Computed values

compound, space group, theory, total magnetic moment per atom [μ_B/atom]
Zn2AuPt, Cmmm, PBE, 0.00
ReMoAlO8, Cm, r²SCAN, 0.00
K2PtCl4, P4/mmm, r²SCAN+rVV10, 0.00
tin(IV) sulfide (SnS2), Fd-3m, r²SCAN+rVV10, 0.00
YTh3Ni8, Fmmm, r²SCAN, 0.00
Gd2CI, R-3m, r²SCAN, 3.69
fergusonite LaNbO4, C2/c, r²SCAN, 0.00
hcp Sc, P63/mmc, PBE, 0.00
rock-salt scandium monophosphide, Fm-3m, r²SCAN, 0.00
GaPtLa, P-62m, BEEF-vdW, 0.00
AgCdSb2O7, P-4m2, r²SCAN, 0.00
TlPd5As, P4/mmm, r²SCAN+rVV10, 0.00